{"formula": "H2O2 on the bare GaN(10-10) surface", "case": "coverage 1.01 per nm², intact", "xc": "r2SCAN+rVV10", "remark": "at best metastable, as a reacted form is lower in r2SCAN+rVV10", "min. d(O–Ga), adsorbate O to surface Ga [angstrom]": 2.05, "shortest H-bond distance r(H···N), adsorbate O-H donor [angstrom]": 1.58, "largest change in O–H bond distance upon adsorption [angstrom]": 0.085, "largest adsorption-induced change in O-O bond length [angstrom]": 0.016}
{"formula": "HCOOH over fluorinated β-Ga2O3(010) bearing F at 2.9 nm⁻² in terminal and 8.7 nm⁻² in bridging sites", "case": "coverage 0.73 per nm², intact", "xc": "r2SCAN+rVV10", "remark": "the surface is metastable, as it has a lower form", "min. d(O–Ga), adsorbate O to surface Ga [angstrom]": 2.00, "shortest H-bond distance r(H···F), adsorbate O-H donor [angstrom]": 1.62, "largest change in C–O bond distance upon adsorption [angstrom]": -0.057, "largest change in O–H bond distance upon adsorption [angstrom]": 0.029, "largest change in C–H bond distance upon adsorption [angstrom]": -0.005}